1. MgSn3 in I4/mmm: DFT (r2SCAN) energy width ΔE of the hyperbolic window 0.00 eV, average interband ε₂ between 800 and 2500 nm 69
2. V6WRu in Amm2: DFT (r2SCAN) cohesive energy per atom with spin-orbit coupling (SOC) 5.38 eV/atom
3. Sr2InO3F in P4/nmm: DFT (r2SCAN) volume 16 A^3/atom
4. Rb4AgAuAs2 in C2/m: r2SCAN+rVV10 principal EFG component Vzz at the Rb site -2.95 ×10²¹ V/m², quadrupole asymmetry parameter for rubidium 0.31, magnitude of e²qQ/h at the Rb site 9.52 MHz, highest NQR transition frequency for Rb 4.84 MHz, principal EFG component Vzz at the Ag site -21.9 ×10²¹ V/m², quadrupole asymmetry parameter for silver 0.16
5. NbNiGe in I4/mmm: DFT (r2SCAN) Fermi-level DOS projected onto Nb 4d orbitals (per eV per Nb atom) 0.58, Fermi-level DOS projected onto Ni 3d orbitals (per eV per Ni atom) 0.29, Fermi-level DOS projected onto Ge 4s orbitals (per eV per Ge atom) 0.014, Fermi-level DOS projected onto Ge 4p orbitals (per eV per Ge atom) 0.052
6. Y6Ru2Al in Immm: DFT (r2SCAN) avg. Bader vol. (Y) 20.6 Å^3, avg. Bader vol. (Ru) 33.4 Å^3, avg. Bader vol. (Al) 39.7 Å^3
7. Zr5Si2Bi2 in Cmce: DFT (r2SCAN) CIE L* 73, CIELAB a* 1, CIELAB b* (+ yellow, − blue) 4, chroma C* 4
8. Cs2H2As2O7 in C2/c: hybrid DFT (HSE06) calculated bandgap 5.8 eV
9. Ca5Al2Ge2N8 in Pbcn: DFT (r2SCAN) enthalpy of formation -1.1 eV/atom
10. BiZnO2I in P21/m: r2SCAN+rVV10 electron effective mass 0.78 m₀
11. Sc3Mg3In2 in Pm: DFT (r2SCAN) interband contribution to ε2 at 3 eV 11, interband contribution to ε2 at 5 eV 9.8
12. In2GaBi2 in Ibam: r2SCAN+rVV10 bulk resistivity times mean free path along the axis where the product is largest 16.7 ×10⁻¹⁶ Ω m²